First-principles data

We ran rev-vdW-DF2//r2SCAN+rVV10 on the removal of one surface atom as WF(g) on W(100) surface carrying 5.0 adsorbed fluorine atoms per nm², with no termination before adsorption (simulation cell with a 0.80 nm² cross-section parallel to the surface) (remark: not checked against measurements; an upper bound; r2SCAN+rVV10's magnetism here may be an artefact) and found that its removal energy at the easiest site found, with any ligands taken from the surface is 8.66 eV. When the Nb(110) surface carrying 9.8 adsorbed iodine atoms per nm², with no termination before adsorption (simulation cell with a 0.92 nm² cross-section parallel to the surface) is calculated with r2SCAN+rVV10 (remark: a rebuilt layer, which a real surface needn't reach; this method missed its lab check on level shifts), the WF is 5.17 eV and the ΔΦ relative to the unmodified surface is 0.48 eV. When a Zn atom (bonded to 4 O at 1.90 to 2.07 Å) (the higher in coupling of 2 such) in a-Ga-Zn-O (cation ratio Ga:Zn = 1:5) (quenched structure 5, no defects) is calculated with r2SCAN with semicore states (remark: such values missed their lab check; a learned potential made the glass), the ⁶⁷Zn quadrupolar coupling constant C_Q is 27.3 MHz. When the point defect Au_Al in cubic RhAl (#221) is calculated with r²SCAN (remark: not checked against measurements), the Au impurity formation energy, referenced to bulk Au and bulk Al is 2.58 eV. When the ligand transfer F* + AlCl2(CH3) → Cl* + AlFCl(CH3), which hands Cl to a top Al atom (originally bonded to 2 O and 2 F) on α-Al2O3(0001) slab with a fluorinated surface holding 10.2 F per nm² (simulation cell with a 1.37 nm² cross-section parallel to the surface) is calculated with r2SCAN+rVV10 (remark: the starting site has a lower form), the new chlorine–aluminum bond length in the product is 2.06 angstrom. We ran HSE06 on P on Si's site with added H near the interface of nitrided SiO2 on the polar faces of 4H-SiC (3.3 Å into the 4H-SiC from interface 1, the Si face, (0001), of 4H-SiC against nitrided SiO2) (remark: one site in one model; the passivant doesn't stay bonded at the defect; its depth differs with its charge; this method missed its lab check) and found that its +2/+1 CTL referenced to the 4H-SiC VBM is 0.85 eV. When an intermediate of the gas-phase protolysis Rh(hfac)(CO)2 + N2H4 → Rh(NH2NH)(CO)2 + Hhfac (singlet, whose only reacting bonds are the old H-N and the new Rh-N; Hhfac: hexafluoroacetylacetone (enol), hfac: hexafluoroacetylacetonate) is calculated with ωB97X-D3(BJ), the distance between the H and O atoms that become bonded in the reaction is 1.58 angstrom and the Mayer bond order (MBO) of the H–O bond created during the reaction is 0.20. When the reaction Al(N(CH3)2)(iPr-amd)* → Al(N(CH3)2)* + iPr-amd* on Al/Cu-terminated η2-CuAl(001) (axes b < c < a) (iPr-amd: N,N'-diisopropylacetamidinate) is calculated with rev-vdW-DF2 (remark: this method missed its lab check; the barrier may be too low, as DFT didn't follow the whole path; DFT didn't follow the whole path), the activation barrier relative to the adsorbed reactant is 0.91 eV. When the point defect Sn_Ba in rhombohedral BaTiO3 is calculated with G0W0 from r2SCAN + r2SCAN relaxation energies (remark: the host's gap is unsure; not converged with the cell's size; not checked against measurements), the ε(+2/0) − E_v is 1.53 eV. We ran harmonic transition-state theory on optB88-vdW//rev-vdW-DF2 on splitting of chemisorbed CNH into adsorbed CN and a hydrogen adatom on Al-terminated Ni2Al3(10-11) (remark: the same calculation in rev-vdW-DF2 missed its lab check on barriers) and found that its base-10 logarithm of the forward reaction rate constant in s⁻¹ at 200 °C is -0.8, its base-10 logarithm of the forward reaction rate constant in s⁻¹ at 300 °C is 1.7, its base-10 logarithm of the forward reaction rate constant in s⁻¹ at 400 °C is 3.5 and its log10 of the reverse rate constant in s⁻¹ at 300 °C, per site at unit coverages is -2.1. When the reaction Al(N(CH3)2)2(Cp)* → Al(N(CH3)2)(Cp)* + N(CH3)2* on Al-terminated NiAl(100) is calculated with r2SCAN+rVV10//rev-vdW-DF2 (remark: the same calculation in rev-vdW-DF2 missed its lab check), the E_TS relative to the gas-phase reactant is -3.68 eV. When an O atom (bonded to 4 In; 3.09 Å from the defect) at an O vacancy (charge +2; the missing O was bonded to 3 In and 1 Zn; nearest metals Zn at 2.2 Å, In at 2.4 Å, In at 2.5 Å, In at 2.6 Å and In at 3.0 Å) in a-InGaZnO (In:Ga:Zn = 5:1:3) is calculated with HSE06 on r2SCAN geometries (remark: such values missed their lab check; a learned potential made the glass), the ¹⁷O quadrupolar coupling constant C_Q is 1.30 MHz. We ran r²SCAN on the C_N–O_N pair in AlN (charge 0, Cs symmetry, atom: the defect's C, with 4 Al as neighbours) and found that its Einstein frequency along the stiffest axis (all other atoms fixed) is 791 cm^-1, its Einstein wavenumber along the intermediate principal axis (all other atoms fixed) is 758 cm^-1 and its Einstein wavenumber along the softest principal axis (all other atoms fixed) is 741 cm^-1. When wurtzite Zn0.67Mg0.33O with Sr on 16.7% of the cation sites (stress-free, one quasi-random Zn24Mg16Sr8O48 cell, single domain) is calculated with HSE06 (remark: not checked against measurements), the stress-form piezoelectric constant (e33) is 1.48 C m⁻², the stress-form piezoelectric constant (e31) is -0.46 C m⁻², the stress-form piezoelectric constant (e15) is -0.46 C m⁻² and the piezoelectric modulus e31,f of a laterally clamped film is -1.29 C m⁻². We ran ωB97M-V//r2SCAN+rVV10 on the etch reaction LiF(s) + 2 THF(g) → LiF(THF)2(g) of bulk solid phase of LiF (Fm-3m) (remark: only r2SCAN+rVV10 has a lab check's verdict) and found that its energy of the overall reaction per atom removed is 1.29 eV. When an O atom (bonded to 3 In and 1 Zn; 3.34 Å from the defect) at an O vacancy holding one H (charge -1; as H on metal; the missing O was bonded to 3 In; nearest metals In at 1.8 Å, In at 2.0 Å, In at 3.0 Å, In at 3.5 Å and Zn at 3.5 Å) in a-In-Zn-O (cation ratio In:Zn = 2:1) is calculated with r²SCAN (remark: such values missed their lab check; a learned potential made the glass; it may ionize in a larger cell; metals trap two of the electrons, and in HSE06 such forms are almost never as stable as charge +1; includes a lasting rearrangement of the glass), the ¹⁷O quadrupolar coupling constant C_Q is -2.31 MHz and the η (EFG) is 0.34. We ran ωB97M-V/SMD//B3LYP-D4 with no outer waters on [Hg(SO4)2(H2O)4]²⁻ in aqueous solution (octahedral, singlet, ligand bound by 2 sulfuryl O; ligand, in any protonation state: sulfate) and found that its HOMO level is -9.678 eV, its E(LUMO) (may correspond to a diffuse state) is 0.118 eV, its solvation energy ΔE_solv in implicit solvent is -830.2 kJ mol⁻¹ and its dipole moment relative to the centre of mass is 19.44 D. We ran rev-vdW-DF2 on the band of the symmetric C-H stretch of CH3 bonded to Al (2 modes per cell) at the reacting site after the step Hf-O-H* + AlMe3 → Hf-O-AlMe2* + CH4 (earlier: HfCl4 binds at O-H and loses Cl as HCl, then H2O replaces the grafted group's Cl with OH, releasing HCl (three times)) on SiO2(101) (α-cristobalite, 4.9 single silanols/nm²) (cell covering 1.6 square nanometres) (remark: the product may have lower forms) and found that its average length of the stretching bonds is 1.105 angstrom. We ran r²SCAN on BeSe (F-43m) (in tension along [110], other stresses relaxed) and found that its deformation energy ΔE at 1% strain in tension is 0.8 meV atom⁻¹, its deformation energy ΔE at 2.5% strain in tension is 4.6 meV atom⁻¹, its deformation energy ΔE at 5% strain in tension is 17.2 meV atom⁻¹, its deformation energy ΔE at 7.5% strain in tension is 36.5 meV atom⁻¹, its deformation energy ΔE at 10% strain in tension is 61.4 meV atom⁻¹ and its deformation energy ΔE at 12.5% strain in tension is 90.6 meV atom⁻¹. We ran r2SCAN+rVV10//rev-vdW-DF2 on the reaction Rh(MeCp)* + H* → Rh* + MeCpH* on Rh(100) (MeCpH: 1-methylcyclopentadiene) (remark: the same calculation in rev-vdW-DF2 missed its lab check; a ligand is bound by another atom than usual; an adsorbate's ring lies on the surface, and has nearly left its metal; the saddle is only one stage's, and another may be higher; the barrier may be far too high, as the path may not begin at the reactant's lowest pose; DFT didn't follow the whole path) and found that its barrier height from the separately adsorbed reactants is 1.56 eV. When Ti(OiPr)4 adsorbed on bare wurtzite ZnO(10-10) (molecular adsorbate, areal density 0.54 nm⁻²) is calculated with HSE06-D3//r2SCAN+rVV10 (remark: not checked against measurements), the adsorption energy E_ads (negative = exothermic) is -3.71 eV. When NO adsorbed on θ-TaN(0001), with a full layer of NH in the places of the next N (coverage 1.12 per nm², intact) is calculated with rev-vdW-DF2 (remark: not checked against measurements; an idealized termination; a bond of the surface opens), the adsorption energy E_ads (negative = exothermic) is -0.60 eV. We ran r²SCAN on the 102 O atoms in a-Ga-Zn-O (cation ratio Ga:Zn = 5:1) (quenched structure 5, no defects) (remark: not checked against measurements; a learned potential made the glass) and found that its initial-state O 1s XPS shift (std. dev. over atoms) is 0.34 eV, its most negative initial-state O 1s XPS chemical shift from the mean binding energy is -1.28 eV and its highest O 1s binding energy shift from the atoms' average in the initial-state approximation is 0.77 eV. We ran PBEsol ΔSCF on r2SCAN geometries on the point defect Re_Si in 4H-SiC (#186) (4H polytype, charge -1, on the Si site with 4 C at 1.89 to 1.90 Å, atom: C with 3 Si at 1.86 Å and 1 Re at 2.03 Å, 2.0 Å from the defect) (remark: such values missed their lab check) and found that its C 1s core-level shift relative to the same site in the perfect crystal is -0.57 eV and its C 1s core-level shift with respect to the site-averaged pristine bulk value is -0.55 eV. We ran ωB97X-D3(BJ) on the Ta(NH2)3Cl2 + NH3 → Ta(NH2)4Cl + HCl TS (protolysis, gas phase) (singlet reaction channel) and found that its absolute value of the imaginary frequency is 190 cm^-1 and its Hirshfeld group charge Q of the atoms originating from the first reactant is -0.03 e. When the ligand transfer F* + Zn(C2H5)2 → C2H5* + ZnF(C2H5), which hands C2H5 to the added Zr atom (originally bonded to 6 F) on β-ZrF4(100) with one added ZrF4 unit (1.54 nm² cell) is calculated with ωB97M-V//r2SCAN+rVV10 (remark: not checked against measurements; the product has a lower form), the reaction energy at infinite separation of both reactants and products is 1.70 eV and the energy of the desorbed gaseous product relative to its adsorbed state is 2.43 eV. When cubic GaSb (#216) (tensile loading in the [210] direction, uniaxial stress state) is calculated with r²SCAN, the Ga-Sb bond length (most elongated bond of this type) under a tensile strain of 12.5% is 2.779 angstrom, the Ga-Sb bond length (most elongated bond of this type) under a tensile strain of 15% is 2.809 angstrom, the Ga-Sb bond length (most elongated bond of this type) under a tensile strain of 17.5% is 2.838 angstrom, the Ga-Sb bond length (most elongated bond of this type) under a tensile strain of 20% is 2.868 angstrom, the Ga-Sb bond length (most elongated bond of this type) under a tensile strain of 22.5% is 2.891 angstrom and the Ga-Sb bond length (most elongated bond of this type) under a tensile strain of 25% is 2.915 angstrom. When the gas-phase protolytic ligand exchange SiF(CH3)2(N(CH3)2) + HF → SiF2(CH3)(N(CH3)2) + CH4 is calculated with ωB97X-D3(BJ), the Δ_rS(298 K, 1 bar) is 1.2 J/(mol K) and the zero-point energy correction to the reaction enthalpy is 4.5 kJ mol⁻¹. When the Ge_Y–N_O pair in cubic Y2O3 (Y site (6 × O, 2.25–2.33 Å), q = 0) is calculated with r²SCAN (remark: such values missed their lab check, which had only other elements), the initial-state Y 3d core-level binding-energy shift relative to the perfect crystal (single atom 2.9 Å from the defect center, lower value of the 2 inequivalent sites at that distance) is -0.22 eV, the initial-state Y 3d core-level binding energy shift relative to the pristine crystal for an atom 2.9 Å from the defect center (higher value of 2 inequivalent site types at that distance) is -0.10 eV, the Y 3d binding energy shift relative to defect-free bulk in the initial-state approximation (single atom 3.1 Å from the defect centre) is 0.10 eV, the Y 3d binding energy shift relative to defect-free bulk in the initial-state approximation (single atom 3.6 Å from the defect centre) is -0.12 eV, the Y 3d binding energy shift relative to defect-free bulk in the initial-state approximation (single atom 3.8 Å from the defect centre) is -0.11 eV and the Y 3d binding energy shift relative to defect-free bulk in the initial-state approximation (single atom 4.9 Å from the defect centre) is 0.41 eV. When the aqueous cleavage of the Si-Si bond of Si(SiH3)F2-SiH3 (a cluster model of silicon) by OH⁻ (6 further explicit waters, etchant at 1 mol/L, associative path) is calculated with ωB97M-V/SMD//B3LYP-D4 (remark: this method missed its lab check), the ΔG_RC relative to isolated reactants (T = 25 °C) is 17.5 kJ mol⁻¹, the free energy of intermediate 1 (adduct) at 25 °C with respect to the separated reactants is -57.8 kJ mol⁻¹, the Gibbs free energy change at 25 °C from the separated reactants to the second intermediate, with the bond broken and a new group bonded to the central atom is -19.7 kJ mol⁻¹, the Gibbs free energy of TS3 (2 H transfers) relative to the separated reactants at 25 °C is -17.3 kJ mol⁻¹ and the ΔG of the product complex vs. separated reactants (25 °C) is -171.9 kJ mol⁻¹. When the polar Pca2₁ phase of Hf0.5Zr0.5O2 with 6.25 cat.% Tm and compensating vacancies on 1.56% of O sites (zero stress, one Hf15Zr15Tm2O63 SQS supercell, coherent switching path through the t-phase) is calculated with r2SCAN+rVV10, the mean anion travel with respect to the cation sublattice is 0.539 angstrom and the path-averaged dynamical charge of the anion is -1.96 e. We ran HSE06 on a Si dangling bond (backed by two O and one Si) with added NH2 near the interface of SiO2 on Si(001) (model 2) (0.9 Å into the amorphous SiO2 from interface 1) (remark: one site in one model; its depth differs with its charge) and found that its net spin magnetic moment in charge state 0 is 0.00 μ_B.